Calculated properties

CH$_2$CH$_2$I on acac-precovered Ru(0001) (2.5 acac/nm²), 1.59 nm² cell, acac: acetylacetonate
functional: rev-vdW-DF2
remark: an adsorbed state may be short-lived
shortest bond from adsorbate C to surface Ru: 2.17 Å
shortest bond from adsorbate I to surface Ru: 2.65 Å
longest C-H bond length within the adsorbate: 1.13 Å
C-C bond length within the adsorbate: 1.49 Å
C-I bond length within the adsorbate: 2.33 Å